Calculations on SrCaZnSb2 in Cmc21 (at 300 K) with r²SCAN+rVV10 yield an a-axis lattice thermal conductivity of 2.6 W/(m K), a lattice thermal conductivity κ_l in the b direction of 1.6 W/(m K) and a κ_L along c of 1.3 W/(m K).
Calculations on Mn2 Se4 V1 in C2/m (at 600 K) with r²SCAN (remark: metallic, and in good metals electrons carry most of the heat; the lattice part leaves out scattering by electrons, so may be too high) yield a κ_ph of 1.2 W/(m K), a phonon thermal conductivity of the isotopically pure crystal of 1.2 W/(m K), a phonon thermal conductivity κ_ph in grains of size 100 nm of 1.1 W/(m K), a lattice component of thermal diffusivity of 0.62 mm²/s, a ρc_v of 2.00 MJ/(m³ K) and a heat-capacity-weighted phonon–phonon linewidth in per cent of frequency of 5.9.
With r²SCAN, we obtain for P1 S1 Tm1 in Pnma (at 600 K) a κ_ph of 3.1 W/(m K), a phonon thermal conductivity of the isotopically pure crystal of 3.1 W/(m K), a phonon thermal conductivity κ_ph in grains of size 100 nm of 2.6 W/(m K), a lattice component of thermal diffusivity of 1.5 mm²/s, a ρc_v of 2.12 MJ/(m³ K) and a heat-capacity-weighted phonon–phonon linewidth in per cent of frequency of 2.2.
With r²SCAN+U, we obtain for F1 O3 V2 in Imma (at 300 K) a κ_ph of 16 W/(m K), a phonon thermal conductivity of the isotopically pure crystal of 16 W/(m K), a phonon thermal conductivity κ_ph in grains of size 100 nm of 11 W/(m K), a lattice component of thermal diffusivity of 5.4 mm²/s, a ρc_v of 2.98 MJ/(m³ K) and a heat-capacity-weighted phonon–phonon linewidth in per cent of frequency of 1.1.
Calculations on indium orthoarsenate (InAsO4) in Pnma (at 300 K) with r²SCAN yield an a-axis lattice thermal conductivity of 4.9 W/(m K), a lattice thermal conductivity κ_l in the b direction of 5.1 W/(m K) and a κ_L along c of 4.7 W/(m K).
With r²SCAN+U, we obtain for As1 Mn1 O6 Pt1 in C2/c (at 600 K) a κ_ph of 5.9 W/(m K), a phonon thermal conductivity of the isotopically pure crystal of 5.9 W/(m K), a phonon thermal conductivity κ_ph in grains of size 100 nm of 4.5 W/(m K), a lattice component of thermal diffusivity of 1.6 mm²/s, a ρc_v of 3.66 MJ/(m³ K) and a heat-capacity-weighted phonon–phonon linewidth in per cent of frequency of 2.2.
With r²SCAN, we obtain for beta-tin(II) tetraborate (at 600 K) an a-axis lattice thermal conductivity of 2.7 W/(m K), a lattice thermal conductivity κ_l in the b direction of 4.7 W/(m K) and a κ_L along c of 4.5 W/(m K).
With r²SCAN, we obtain for Al4 S7 Sn1 in Pmn2_1 (at 300 K) a κ_ph of 3.6 W/(m K), a phonon thermal conductivity of the isotopically pure crystal of 3.7 W/(m K), a phonon thermal conductivity κ_ph in grains of size 100 nm of 2.0 W/(m K), a lattice component of thermal diffusivity of 2.4 mm²/s, a ρc_v of 1.48 MJ/(m³ K) and a heat-capacity-weighted phonon–phonon linewidth in per cent of frequency of 1.2.
With r²SCAN, we obtain for Ba2BiAlO6 in Fm-3m (at 600 K) a κ_ph of 2.8 W/(m K), a phonon thermal conductivity of the isotopically pure crystal of 2.8 W/(m K), a phonon thermal conductivity κ_ph in grains of size 100 nm of 2.5 W/(m K), a lattice component of thermal diffusivity of 0.96 mm²/s, a ρc_v of 2.93 MJ/(m³ K) and a heat-capacity-weighted phonon–phonon linewidth in per cent of frequency of 7.3.
With r²SCAN, we obtain for B3 Cs1 O9 Zn4 in P2/c (at 600 K) an a-axis lattice thermal conductivity of 0.89 W/(m K), a lattice thermal conductivity κ_l in the b direction of 1.3 W/(m K) and a κ_L along c of 0.89 W/(m K).
Calculations on Cr1 F6 W1 in R-3 (at 600 K) with r²SCAN+U yield an a-axis lattice thermal conductivity of 3.8 W/(m K), a lattice thermal conductivity κ_l in the b direction of 3.8 W/(m K) and a κ_L along c of 5.2 W/(m K).
With r²SCAN+rVV10, we obtain for Ba1 Mn2 Sb2 in I4/mmm (at 300 K) a κ_ph of 2.7 W/(m K), a phonon thermal conductivity of the isotopically pure crystal of 2.7 W/(m K), a phonon thermal conductivity κ_ph in grains of size 100 nm of 1.9 W/(m K), a lattice component of thermal diffusivity of 1.8 mm²/s, a ρc_v of 1.45 MJ/(m³ K) and a heat-capacity-weighted phonon–phonon linewidth in per cent of frequency of 1.3.
With r²SCAN, we obtain for wurtzite boron monophosphide in P6_3mc (at 600 K) a κ_ph of 160 W/(m K), a phonon thermal conductivity of the isotopically pure crystal of 160 W/(m K), a phonon thermal conductivity κ_ph in grains of size 100 nm of 62 W/(m K), a lattice component of thermal diffusivity of 52 mm²/s, a ρc_v of 3.03 MJ/(m³ K) and a heat-capacity-weighted phonon–phonon linewidth in per cent of frequency of 0.41.
With r²SCAN+rVV10, we obtain for Co1 K2 Se2 in Ibam (at 300 K) an a-axis lattice thermal conductivity of 1.2 W/(m K), a lattice thermal conductivity κ_l in the b direction of 0.90 W/(m K) and a κ_L along c of 1.9 W/(m K).
With r²SCAN+U, we obtain for Mg1 O10 P2 V2 in C2/m (at 600 K) an a-axis lattice thermal conductivity of 2.9 W/(m K), a lattice thermal conductivity κ_l in the b direction of 4.6 W/(m K) and a κ_L along c of 4.2 W/(m K).
With r²SCAN, we obtain for Cu2 Ga1 Mn1 Se4 in I-4 (at 300 K) (remark: metallic, and in good metals electrons carry most of the heat; the lattice part leaves out scattering by electrons, so may be too high) a κ_ph of 7.8 W/(m K), a phonon thermal conductivity of the isotopically pure crystal of 7.9 W/(m K), a phonon thermal conductivity κ_ph in grains of size 100 nm of 3.6 W/(m K), a lattice component of thermal diffusivity of 4.4 mm²/s, a ρc_v of 1.78 MJ/(m³ K) and a heat-capacity-weighted phonon–phonon linewidth in per cent of frequency of 1.5.